First-principles data

Crystal	Symmetry	Theory	Net moment [μB per atom]
Cu2 Fe1 S4 Si1	P4̄m2	r²SCAN	0.00
RbTl4Br5	R-3m	r2SCAN+rVV10	0.00
CaBe₂As₂ (calcium beryllium arsenide)	P3̄m1	r²SCAN	0.00
Rb₂MnF₆ (rubidium manganese fluoride)	P3̄m1	GGA-PBE	0.00